{"formula": "regular Ge-Ge bond with added NH near the interface of nitrided GeO2 on Ge(001)", "case": "Ge side of interface 2, d = 1.1 Å", "xc": "HISS", "remark": "one site in one model; a lower structure may be missing; the defect moves or rebonds away from this site; not checked against measurements", "E_pass with N₂ and H₂ molecules, EF at midgap of Ge, negative means exothermic [eV]": -0.22, "reaction energy for defect + NH₃ → passivated defect + H₂ (negative if exothermic), Fermi level at midgap of Ge [eV]": 1.01}
{"formula": "O vacancy with added NH near the interface of SiO2 on Si0.75Ge0.25(001) strained to Si", "case": "distance from interface 1 into the Si₀.₇₅Ge₀.₂₅: 0.3 Å", "xc": "HISS", "remark": "one site in one model; not checked against measurements", "passivation reaction energy (negative if exothermic) exchanging atoms with N₂ molecules and H₂ molecules at a Fermi level at mid-gap of Si₀.₇₅Ge₀.₂₅ [eV]": -2.95, "passivation reaction energy (negative if exothermic) from NH3, releasing H2 (Fermi level at mid-gap of Si0.75Ge0.25) [eV]": -1.72}
{"formula": "Si₄O₅N₂ on (001)-oriented Si", "case": "Si dangling bond (backed by three Si, a centre of the Pb family) with added NH2 near the interface, Si side of interface 1, d = 0.9 Å", "xc": "hybrid DFT (HSE06)", "remark": "one site in one model; the site was built around H, so may be tight; a lower structure may be missing; not checked against measurements", "E_pass with N₂ and H₂ molecules, EF at midgap of Si, negative means exothermic [eV]": -0.94, "passivation reaction energy ΔEr (products minus reactants, NH₃ source, 1/2 H₂ by-product, EF at mid-gap of Si) [eV]": 0.17}
{"formula": "interfacial O-vacancy–NH complex at the monoclinic HfO₂(001)/amorphous SiO₂ interface", "case": "at a depth of 6.2 Å in amorphous SiO₂ from interface 1", "xc": "HISS", "remark": "one site in one model; includes a wider rearrangement of the stack; not checked against measurements", "passivation reaction energy (negative if exothermic) exchanging atoms with N2 molecules and H2 molecules (Fermi level at mid-gap of monoclinic HfO2) [eV]": -0.41, "passivation reaction energy (negative if exothermic) from NH3, releasing H2 (Fermi level at mid-gap of monoclinic HfO2) [eV]": 0.82}
{"formula": "Se vacancy with added NH near the interface of amorphous HfO2 on monolayer WSe2", "case": "1.6 Å from interface 1 in monolayer WSe₂", "xc": "HSE06+D3(BJ)", "remark": "one site in one model; not checked against measurements", "passivation reaction energy (negative if exothermic) exchanging atoms with N2 molecules and H2 molecules (Fermi level at mid-gap of monolayer WSe2) [eV]": -3.25, "passivation reaction energy (negative if exothermic) from NH3, releasing H2 (Fermi level at mid-gap of monolayer WSe2) [eV]": -2.14}